Relaxed structures from a DFT study of the reaction H2S → SH* + H* (dissociative adsorption) on bare InP(110)

They can include metastable forms and reference structures, such as a clean host or a free molecule. Learned potentials proposed many of the starting structures, and made any amorphous part.

A slab (H2In30P30S), relaxed in r2SCAN+rVV10 with the first 24 atoms held:
63
Lattice="12.4857 0 0 0 11.7716 0 0 0 25" pbc="T T F"
P 2.082 1.655 6
P 6.243 1.657 6.001
P 10.404 1.655 6
P 2.081 7.543 6.002
P 6.243 7.545 6.001
P 10.405 7.543 6.002
In 0 0.414 6.651
In 4.163 0.413 6.651
In 8.323 0.413 6.651
In 0 6.3 6.651
In 4.162 6.301 6.651
In 8.323 6.301 6.651
In 2.083 2.927 8.23
In 6.243 2.928 8.231
In 10.403 2.927 8.23
In 2.08 8.813 8.234
In 6.243 8.815 8.232
In 10.406 8.813 8.234
P 0 4.403 8.308
P 4.162 4.407 8.311
P 8.323 4.407 8.311
P 0 10.293 8.313
P 4.161 10.292 8.313
P 8.325 10.292 8.313
In 0.002 0.004 10.394
In 4.16 0.004 10.394
In 8.323 0.001 10.393
P 2.081 1.506 10.391
P 6.242 1.498 10.382
P 10.405 1.498 10.382
In 0 5.896 10.389
In 4.162 5.899 10.392
In 8.323 5.909 10.388
P 2.08 7.398 10.394
P 6.24 7.4 10.392
P 10.408 7.398 10.392
P 8.324 4.426 12.445
In 2.081 2.94 12.536
In 6.257 2.945 12.509
In 10.391 2.945 12.508
P 4.165 4.411 12.474
P 12.483 4.41 12.473
P 4.176 10.287 12.474
P 8.324 10.274 12.469
P 12.472 10.288 12.474
In 2.081 8.822 12.551
In 6.252 8.777 12.578
In 10.396 8.777 12.577
In 0.023 0.414 14.122
In 4.139 0.413 14.122
In 8.324 0.398 14.108
In 4.167 6.309 14.141
In 12.48 6.309 14.14
In 8.324 6.137 14.324
P 6.243 1.65 14.74
P 10.404 1.65 14.74
P 2.081 1.679 14.784
P 2.081 7.546 14.777
P 6.252 7.521 14.796
P 10.396 7.521 14.795
H 7.349 3.533 15.912
H 9.301 3.532 15.91
S 8.326 4.359 16.407

A slab (H2In30P30S), relaxed in r2SCAN+rVV10 with the first 24 atoms held:
63
Lattice="12.4857 0 0 0 11.7716 0 0 0 25" pbc="T T F"
P 2.082 1.655 6
P 6.243 1.657 6.001
P 10.404 1.655 6
P 2.081 7.543 6.002
P 6.243 7.545 6.001
P 10.405 7.543 6.002
In 0 0.414 6.651
In 4.163 0.413 6.651
In 8.323 0.413 6.651
In 0 6.3 6.651
In 4.162 6.301 6.651
In 8.323 6.301 6.651
In 2.083 2.927 8.23
In 6.243 2.928 8.231
In 10.403 2.927 8.23
In 2.08 8.813 8.234
In 6.243 8.815 8.232
In 10.406 8.813 8.234
P 0 4.403 8.308
P 4.162 4.407 8.311
P 8.323 4.407 8.311
P 0 10.293 8.313
P 4.161 10.292 8.313
P 8.325 10.292 8.313
In 0.004 0.007 10.392
In 4.162 0.004 10.394
In 8.321 0.003 10.391
P 2.083 1.507 10.391
P 6.241 1.502 10.386
P 10.405 1.498 10.381
In 0 5.897 10.387
In 4.161 5.898 10.392
In 8.322 5.907 10.388
P 2.079 7.399 10.395
P 6.239 7.398 10.39
P 10.408 7.397 10.393
P 8.32 4.419 12.445
In 2.082 2.938 12.538
In 6.251 2.938 12.527
In 10.39 2.943 12.508
P 4.164 4.41 12.474
P 12.483 4.407 12.47
P 4.174 10.29 12.476
P 8.323 10.274 12.465
P 12.475 10.293 12.475
In 2.083 8.824 12.553
In 6.249 8.783 12.572
In 10.4 8.788 12.571
In 0.024 0.419 14.125
In 4.159 0.421 14.124
In 8.301 0.397 14.107
In 0.002 6.308 14.129
In 4.173 6.305 14.142
In 8.326 6.149 14.298
P 10.391 1.642 14.735
P 2.086 1.676 14.783
P 6.245 1.667 14.768
P 2.084 7.543 14.777
P 6.256 7.524 14.791
P 10.402 7.523 14.785
H 9.22 3.432 15.854
S 8.397 4.373 16.433
H 9.437 5.021 16.993

A slab (H2In30P30S), relaxed in r2SCAN+rVV10 with the first 24 atoms held:
63
Lattice="12.4857 0 0 0 11.7716 0 0 0 25" pbc="T T F"
P 2.082 1.655 6
P 6.243 1.657 6.001
P 10.404 1.655 6
P 2.081 7.543 6.002
P 6.243 7.545 6.001
P 10.405 7.543 6.002
In 0 0.414 6.651
In 4.163 0.413 6.651
In 8.323 0.413 6.651
In 0 6.3 6.651
In 4.162 6.301 6.651
In 8.323 6.301 6.651
In 2.083 2.927 8.23
In 6.243 2.928 8.231
In 10.403 2.927 8.23
In 2.08 8.813 8.234
In 6.243 8.815 8.232
In 10.406 8.813 8.234
P 0 4.403 8.308
P 4.162 4.407 8.311
P 8.323 4.407 8.311
P 0 10.293 8.313
P 4.161 10.292 8.313
P 8.325 10.292 8.313
In 0 0.004 10.394
In 4.164 0 10.397
In 8.324 0.003 10.395
P 2.082 1.498 10.383
P 6.245 1.5 10.384
P 10.405 1.503 10.387
In 0.002 5.897 10.386
In 4.164 5.91 10.382
In 8.322 5.902 10.389
P 2.08 7.401 10.396
P 6.244 7.405 10.398
P 10.407 7.398 10.392
P 4.165 4.409 12.427
In 2.092 2.934 12.52
In 6.238 2.933 12.524
In 10.407 2.931 12.534
P 0.003 4.405 12.463
P 8.325 4.405 12.462
In 10.406 8.825 12.547
P 0.012 10.291 12.477
P 4.163 10.292 12.489
P 8.314 10.287 12.477
In 2.091 8.797 12.572
In 6.233 8.793 12.579
In -0.001 0.426 14.12
In 4.166 0.431 14.131
In 8.332 0.421 14.12
In 8.323 6.3 14.123
In 12.483 6.304 14.12
In 4.159 6.158 14.247
P 2.081 1.678 14.768
P 6.253 1.672 14.769
P 10.407 1.67 14.776
P 2.088 7.512 14.784
P 6.232 7.506 14.79
P 10.403 7.542 14.773
S 4.131 4.335 16.41
H 3.068 4.957 16.956
H 4.997 5.109 17.093

A slab (H2In30P30S), relaxed in r2SCAN+rVV10 with the first 24 atoms held:
63
Lattice="12.4857 0 0 0 11.7716 0 0 0 25" pbc="T T F"
P 2.082 1.655 6
P 6.243 1.657 6.001
P 10.404 1.655 6
P 2.081 7.544 6.002
P 6.243 7.545 6.001
P 10.405 7.544 6.002
In 0 0.414 6.65
In 4.163 0.413 6.651
In 8.323 0.413 6.651
In 0 6.3 6.651
In 4.162 6.301 6.651
In 8.323 6.301 6.651
In 2.083 2.927 8.23
In 6.243 2.928 8.231
In 10.403 2.927 8.23
In 2.08 8.813 8.234
In 6.243 8.815 8.232
In 10.406 8.813 8.234
P 0 4.403 8.308
P 4.162 4.407 8.311
P 8.323 4.407 8.311
P 0 10.294 8.313
P 4.161 10.292 8.313
P 8.325 10.292 8.313
In 0.002 0.005 10.394
In 4.16 0.004 10.393
In 8.324 0.001 10.392
P 2.081 1.507 10.391
P 6.242 1.498 10.382
P 10.405 1.499 10.382
In 0 5.896 10.389
In 4.162 5.899 10.392
In 8.323 5.908 10.388
P 2.08 7.398 10.394
P 6.24 7.4 10.391
P 10.408 7.398 10.392
P 8.324 4.426 12.446
In 2.081 2.94 12.536
In 6.257 2.945 12.509
In 10.391 2.945 12.509
P 4.165 4.411 12.474
P 12.483 4.411 12.473
P 4.175 10.287 12.474
P 8.324 10.274 12.468
P 12.472 10.288 12.474
In 2.08 8.822 12.551
In 6.252 8.778 12.577
In 10.396 8.778 12.577
In 0.023 0.413 14.121
In 4.139 0.413 14.121
In 8.324 0.398 14.108
In 4.167 6.309 14.14
In 12.48 6.309 14.139
In 8.324 6.139 14.324
P 6.244 1.649 14.74
P 10.404 1.65 14.74
P 2.081 1.678 14.784
P 2.081 7.546 14.777
P 6.251 7.522 14.795
P 10.396 7.522 14.795
H 7.348 3.534 15.913
H 9.299 3.535 15.914
S 8.323 4.361 16.409

A slab (H2In30P30S), relaxed in r2SCAN+rVV10 with the first 24 atoms held:
63
Lattice="12.4857 0 0 0 11.7716 0 0 0 25" pbc="T T F"
P 2.082 1.655 6
P 6.243 1.657 6.001
P 10.404 1.655 6
P 2.081 7.543 6.002
P 6.243 7.545 6.001
P 10.405 7.543 6.002
In 0 0.414 6.651
In 4.163 0.413 6.651
In 8.323 0.413 6.651
In 0 6.3 6.651
In 4.162 6.301 6.651
In 8.323 6.301 6.651
In 2.083 2.927 8.23
In 6.243 2.928 8.231
In 10.403 2.927 8.23
In 2.08 8.813 8.234
In 6.243 8.815 8.232
In 10.406 8.813 8.234
P 0 4.403 8.308
P 4.162 4.407 8.311
P 8.323 4.407 8.311
P 0 10.293 8.313
P 4.161 10.292 8.313
P 8.325 10.292 8.313
In 4.173 0.019 10.392
In 12.483 0.02 10.39
P 2.084 1.512 10.395
P 6.254 1.512 10.39
P 10.392 1.5 10.38
In 4.184 5.884 10.414
In 8.316 5.89 10.4
In 12.478 5.889 10.383
P 2.087 7.368 10.361
P 6.244 7.396 10.388
P 10.403 7.388 10.391
In 8.317 11.765 10.399
P 12.484 4.362 12.435
In 2.1 8.879 12.415
In 10.378 2.911 12.531
P 4.176 4.446 12.495
P 8.315 4.418 12.491
In 10.399 8.819 12.533
P 4.186 10.313 12.488
P 8.301 10.26 12.464
P 12.48 10.298 12.471
In 2.134 2.93 12.557
In 6.224 2.929 12.551
In 6.215 8.754 12.576
In 0.006 0.441 14.114
In 8.317 0.392 14.107
In 12.307 6.205 14.102
In 4.177 0.447 14.156
In 8.297 6.308 14.166
P 2.119 7.238 14.392
In 4.378 5.882 14.607
P 10.395 1.647 14.761
P 2.08 1.667 14.793
P 6.272 1.662 14.789
P 6.252 7.568 14.822
P 10.38 7.572 14.804
H 1.959 8.098 15.507
S 4.075 4.476 16.575
H 5.035 5.137 17.245

A slab (H2In30P30S), relaxed in r2SCAN+rVV10 with the first 24 atoms held:
63
Lattice="12.4857 0 0 0 11.7716 0 0 0 25" pbc="T T F"
P 2.082 1.655 6
P 6.243 1.657 6.001
P 10.404 1.655 6
P 2.081 7.543 6.002
P 6.243 7.545 6.001
P 10.405 7.543 6.002
In 0 0.414 6.651
In 4.163 0.413 6.651
In 8.323 0.413 6.651
In 0 6.3 6.651
In 4.162 6.301 6.651
In 8.323 6.301 6.651
In 2.083 2.927 8.23
In 6.243 2.928 8.231
In 10.403 2.927 8.23
In 2.08 8.813 8.234
In 6.243 8.815 8.232
In 10.406 8.813 8.234
P 0 4.403 8.308
P 4.162 4.407 8.311
P 8.323 4.407 8.311
P 0 10.293 8.313
P 4.161 10.292 8.313
P 8.325 10.292 8.313
In 4.172 0.019 10.391
In 12.482 0.021 10.389
P 2.084 1.514 10.396
P 6.252 1.513 10.39
P 10.391 1.501 10.381
In 4.181 5.883 10.415
In 8.317 5.889 10.4
In 12.476 5.891 10.38
P 2.085 7.368 10.36
P 6.243 7.393 10.386
P 10.402 7.387 10.392
In 8.316 11.766 10.397
P 12.482 4.365 12.436
In 2.096 8.878 12.416
In 10.378 2.914 12.533
P 4.175 4.443 12.497
P 8.314 4.42 12.494
In 10.397 8.819 12.536
P 4.183 10.311 12.485
P 8.3 10.261 12.464
P 12.476 10.3 12.471
In 2.13 2.932 12.561
In 6.224 2.929 12.552
In 6.215 8.755 12.572
In 0.005 0.443 14.118
In 8.318 0.394 14.109
In 12.311 6.209 14.104
In 4.178 0.444 14.152
In 8.297 6.311 14.172
P 2.12 7.242 14.393
In 4.385 5.878 14.608
P 2.082 1.665 14.793
P 6.27 1.662 14.788
P 10.394 1.65 14.764
P 6.25 7.571 14.821
P 10.381 7.574 14.807
H 1.958 8.107 15.503
S 4.073 4.479 16.579
H 4.921 5.232 17.303

A slab (H2In30P30S), relaxed in r2SCAN+rVV10 with the first 24 atoms held:
63
Lattice="12.4857 0 0 0 11.7716 0 0 0 25" pbc="T T F"
P 2.082 1.655 6
P 6.243 1.657 6.001
P 10.404 1.655 6
P 2.081 7.544 6.002
P 6.243 7.545 6.001
P 10.405 7.544 6.002
In 0 0.414 6.65
In 4.163 0.413 6.651
In 8.323 0.413 6.651
In 0 6.3 6.651
In 4.162 6.301 6.651
In 8.323 6.301 6.651
In 2.083 2.927 8.23
In 6.243 2.928 8.231
In 10.403 2.927 8.23
In 2.08 8.813 8.234
In 6.243 8.815 8.232
In 10.406 8.813 8.234
P 0 4.403 8.308
P 4.162 4.407 8.311
P 8.323 4.407 8.311
P 0 10.294 8.313
P 4.161 10.292 8.313
P 8.325 10.292 8.313
In 4.173 0.02 10.389
In 12.483 0.021 10.389
P 2.085 1.514 10.394
P 6.255 1.514 10.39
P 10.393 1.503 10.381
In 4.184 5.88 10.416
In 8.316 5.886 10.401
In 12.476 5.887 10.384
P 2.086 7.365 10.358
P 6.245 7.393 10.384
P 10.402 7.387 10.39
In 8.319 11.767 10.397
P 12.483 4.363 12.441
In 2.097 8.87 12.417
In 10.376 2.914 12.534
P 8.313 4.421 12.498
P 4.178 4.451 12.506
In 10.395 8.817 12.534
P 4.184 10.302 12.474
P 8.301 10.263 12.462
P 12.479 10.295 12.468
In 2.135 2.934 12.555
In 6.222 2.929 12.552
In 6.219 8.751 12.569
In 4.184 0.425 14.14
In 8.312 0.392 14.111
In 12.476 0.432 14.114
In 12.308 6.212 14.104
In 8.293 6.312 14.174
P 2.122 7.236 14.398
In 4.395 5.887 14.622
P 2.081 1.642 14.774
P 10.389 1.649 14.764
P 6.262 1.658 14.788
P 6.256 7.588 14.819
P 10.379 7.577 14.804
H 1.956 8.105 15.505
H 3.321 3.693 16.11
S 4.188 4.575 16.652
